First-principles data

At the DFT (PBEsol) level, Si5Ge2Sn3 [R3m, No. 160] (-4.5% biaxial strain in the (0001) plane, other dimensions held) shows a mean in-plane normal stress in the tension-positive convention of -7.853 GPa.

At the DFT (PBE) level, Au7Cu3 [C2] (-1.5% biaxial strain in the (100) plane) shows a mean in-plane normal stress in the tension-positive convention of -1.285 GPa.

According to DFT (PBE), BaSrTi2O6 [P4/mmm] (+2.4% biaxial strain in the (100) plane, other dimensions held) has a mean in-plane normal stress in the tension-positive convention of 8.129 GPa.

At the DFT (PBE) level, Sr2Ag5Zn5 [P6mm, No. 183] (+1% biaxial strain in the (0001) plane) shows a mean in-plane normal stress in the tension-positive convention of 0.956 GPa.

According to DFT (LDA), Zn4WO7 [F-43m] (-1% biaxial strain in the (111) plane) has a mean in-plane normal stress in the tension-positive convention of -2.404 GPa.

At the PBE+D3(BJ) level, SbGaSe2Te [C2/m, No. 12] (+3% biaxial strain in the (100) plane, other dimensions held) shows a mean in-plane normal stress in the tension-positive convention of 2.861 GPa.

According to DFT (PBEsol), Ge2SiN4 [Cc, No. 9] (-1% biaxial strain in the (001) plane) has a mean in-plane normal stress in the tension-positive convention of -4.586 GPa.

At the DFT (r2SCAN) level, PdAuSn8 [C222, No. 21] (+2% biaxial strain in the (001) plane) shows a mean in-plane normal stress in the tension-positive convention of 1.626 GPa.

At the PBE+D3(BJ) level, Mo3ReS5Se3 [P3m1] (-1.6% biaxial strain in the (0001) plane) shows a mean in-plane normal stress in the tension-positive convention of -3.120 GPa.

According to DFT (PBEsol), Y3ScCu4 [Im-3m, No. 229] (+3% biaxial strain in the (001) plane) has a mean in-plane normal stress in the tension-positive convention of 3.758 GPa.

At the DFT (PBEsol) level, CuInGeSe4 [I-4, No. 82] (+2% biaxial strain in the (001) plane) (remark: doubtful) shows a mean in-plane normal stress in the tension-positive convention of 0.732 GPa.

At the optB88-vdW level, AgZn3 [P-6m2, No. 187] (+3.6% biaxial strain in the (0001) plane, other dimensions held) shows a mean in-plane normal stress in the tension-positive convention of 4.397 GPa.

According to DFT (PBE), willemite-II Si3N4 [I-43d] (+1% biaxial strain in the (111) plane) has a mean in-plane normal stress in the tension-positive convention of 5.791 GPa.

According to DFT (PBEsol), BaCa3O4 [C2/m, No. 12] (-2.25% biaxial strain in the (010) plane, other dimensions held) has a mean in-plane normal stress in the tension-positive convention of -5.640 GPa.

According to DFT (r2SCAN), MoWO6 [P4mm, No. 99] (+1.5% biaxial strain in the (001) plane) has a mean in-plane normal stress in the tension-positive convention of 6.557 GPa.

At the DFT (PBE) level, AlInGa2Sb4 [Pm, No. 6] (+0.8% biaxial strain in the (001) plane) (remark: doubtful: the k-mesh, or the interpolation on it, may be too coarse) shows a mean in-plane normal stress in the tension-positive convention of 0.641 GPa.